Computed values

| compound | symmetry | case | theory | remark | result |
|---|---|---|---|---|---|
| Fe8Pt6CoPd | P-1 | - | HSE06 | - | total magnetic moment per atom 1.95 Bohr magnetons per atom |
| rutile nickelous fluoride | - | - | PBEsol+DMFT | - | highest long-lived on-site d-electron moment in the paramagnetic (PM) phase 1.933 μ_B; max. instantaneous d moment 1.950 μ_B |
| Mo2SnB | R3m | - | PBEsol+DMFT | - | theoretical E_gap 0.00 eV |
| CsAuS | Cmcm | - | HSE06+BSE | - | Eb^exc of the direct-exciton ground state 0.565 eV |
| Ca2Nb2SnGe | Cmcm | uniaxially strained by +0.5% along [010] | r²SCAN+SOC | - | mean density of states in a window of roughly ±0.4 eV centred on EF 0.608 states/eV per atom |
| GaAl2P3 | P3m1 | - | PBEsol+D3(BJ) | without LO-TO splitting | highest-frequency Γ mode without LO–TO splitting 455 cm-1 |
| CuCo2Sn2 | Pmma | +1.6% biaxial strain in the (100) plane, other dimensions held | optB88-vdW | - | total magnetic moment per atom 0.11 Bohr magnetons per atom |
| Hf3Ge2 | P4/mbm | [001], [110] shear strain component = +4.5% | GGA-PBEsol | - | mean density of states in a window of roughly ±0.2 eV centred on EF 0.690 states/eV per atom; energy relative to the unstrained structure 13.00 meV per atom; shearing stress 5.004 GPa |
| Ge3STe2 | Cm | - | PET-OMat-S (machine-learned potential) | - | incompressibility 29 GPa |
| KLaO2 | P63/mmc | - | GW (G₀W₀@PBE) | - | theoretical lowest direct band-gap energy E_dir 5.316 eV |
| NaInHfF6 | P312 | +3% biaxial strain in the (10-10) plane, other dimensions held | GLLB-SC | - | theoretical E_gap 7.88 eV |
| Mn4FeIr3 | I4/mmm | - | r²SCAN | - | average volume per atom 13.5 A^3/atom |
| SrMg3PbN4 | Cm | - | WC | doubtful: the gap is so narrow that the bands may be inverted | hole effective mass (harmonic mean over directions) 1.076 m0 |
| SrMnGa | P4/nmm | - | SevenNet-0 (machine-learned potential) | - | second-order elastic constant C44 15.47 GPa; Poisson's ratio (Hill) 0.329; polycrystalline P-wave velocity 3.154 km/s; polycrystalline transverse sound velocity 1.591 km/s; Debye temperature derived from elastic moduli 181.6 K |
| SnC9Si2 | P-4m2 | - | GGA-PBEsol | - | average volume per atom 8.6 A^3/atom |
| 1T-PdSe2 | P-3m1 | +2.4% uniaxial strain along [0001] | HSE12s | - | mean density of states in a window of roughly ±0.2 eV centred on EF 0.292 states/eV per atom; avg. Fermi velocity vF 4.641 10⁵ m/s |
| In4Al2P5As | P3m1 | +0.8% biaxial strain in the (0001) plane | GFN1-xTB (tight binding) | - | energy relative to the unstrained structure 1.131 meV per atom; average in-plane normal stress (+ tensile, − compressive) 0.906 GPa |
| Ni6SiGe | P4/mmm | uniaxially strained by +2% along [100] | PET-OMat-S (machine-learned potential) | - | average volume per atom 11.1 A^3/atom |
| Ga3AlBAs5 | R3m | - | r²SCAN | - | Debye temperature derived from elastic moduli 384.3 K |
| Hf4BP3 | Pm-3m | - | r²SCAN | - | unit-cell parameter a 5.132 Å; crystal density 10.05 g/cm3; avg. NN distance rNN 2.566 Å; shortest P–neighbor distance in the first coordination shell 2.566 Å; distance from phosphorus to the furthest atom in its first coordination sphere 2.566 Å |
| Sn4GePb3 | P3m1 | - | MACE-MPA-0 (machine-learned potential) | without LO-TO splitting | highest-frequency Γ mode without LO–TO splitting 172 cm-1 |
| Cs3RhF6 | C2/m | - | DD-RSH-CAM | - | theoretical lowest direct band-gap energy E_dir 9.057 eV |
| CoNi5In2 | I4/mmm | - | r²SCAN-L | - | total magnetic moment per atom 0.34 Bohr magnetons per atom |
| TiMoCo6 | P-6m2 | (0001)-plane biaxial strain: -3% | r²SCAN | - | unit-cell parameter a 4.887 Å; cell parameter along the c axis 4.126 Å; crystal density 9.677 g/cm3; avg. NN distance rNN 2.378 Å; shortest Mo–neighbor distance in the first coordination shell 2.444 Å; distance from molybdenum to the furthest atom in its first coordination sphere 2.525 Å |